First-principles data

PbAl<sub>2</sub>TiO<sub>6</sub> (I-42m) by PBE => CBM effective mass 1.44 m_e
MgCd<sub>3</sub>S<sub>2</sub>Se<sub>2</sub> (Cm), -3% biaxial strain in (001), no Poisson relaxation by PBEsol => CBM effective mass 0.13 m_e
LaZrNO<sub>2</sub> (I2<sub>1</sub>2<sub>1</sub>2<sub>1</sub>) by PBEsol => CBM effective mass 0.63 m_e
ordered Hf<sub>0.25</sub>Ti<sub>0.75</sub>O<sub>2</sub> (C222), uniaxially strained by +2.4% along [010], zero transverse strain by PBE => CBM effective mass 0.70 m_e